DFT results

* Ru(0001) surface with a 1/4 ML p(2×2) oxygen adlayer in hcp hollow sites, surface Ru atom (bonded to 9 Ru, and to C of the adsorbate; 1.2 Å below the adsorbate-free surface's top heavy atom) beside intact adsorbed (2,4-dimethylpentadienyl)(ethylcyclopentadienyl)ruthenium, areal coverage of 0.99 per square nanometer: PBEsol ΔSCF on r2SCAN+rVV10 geometries (remark: its lab check passed, but had no case like this) Ru 3d5/2 binding energy (referenced to the Fermi level, calibrated to one measured line) 279.64 eV, Ru 3d5/2 core-level shift with respect to the substrate line -0.35 eV